r²SCAN run on ordered Cd0.75Zn0.25S0.5Te0.5 [Pm], P_S center (next to 4 Cd), 1 in 8 finished: calculated maximum gap around the Fermi energy = 1.088 eV, calculated energy gap between occupied and unoccupied states = 0.000 eV
LDA run on Cu2SnTe3 [Cm], Si substituting for Sn, 1 in 5 finished: DOS within ~0.4 eV of EF = 0.195 states/eV per atom
HSE06 run on FeCuCa2O3S, (100) surface slab, about 8 Å thick, with Mn for the outermost Fe (remark: doubtful) finished: calculated band gap Eg = 1.13 eV
PET-OMAD-S (machine-learned potential) run on Y2Sc2Ge2N [I4/mmm], (100) surface, 4.3 Å film finished: surface energy = 1.28 J/m²
r2SCAN+SOC run on ordered CaRh2In0.5Ga1.5 [P-4m2], neutral Rh_Ga center (5-fold site), 30-atom cell, from the pure elements (remark: doubtful) finished: defect formation enthalpy ΔHf = 2.49 eV
HSE06 run on RhTi2 [I4/mmm], Li_Rh center, 1 in 9 finished: DOS within ~0.4 eV of EF = 0.424 states/eV per atom
TASK run on KGeVCl6 [P312] finished: largest local spin magnetic moment μ_spin = 2.223 Bohr magnetons
BEEF-vdW run on ZrHfCS [P6_3mc] finished: DOS within ~0.4 eV of EF = 0.227 states/eV per atom
r2SCAN+D3(BJ)-ATM+SOC run on W4VTa3 [P4/mmm], (110)-oriented surface, 11.2 Å film finished: WF = 4.84 eV
MS-PBEl run on GaZr3O [Cmcm], neutral V_Ga center, 30-atom cell, from the pure elements (remark: doubtful: it includes the strain energy of another functional's geometry) finished: defect formation enthalpy ΔHf = 3.02 eV
HSE06 run on ZnPb3STe3 [Amm2], (110)-oriented surface, 10.3 Å film finished: surface energy = 0.31 J/m²
PBEsol run on TlTe [C2/c], Bi substituting for Tl, 1 in 16 (remark: doubtful: the k-mesh, or the interpolation on it, may be too coarse) finished: substitution energy = 0.46 eV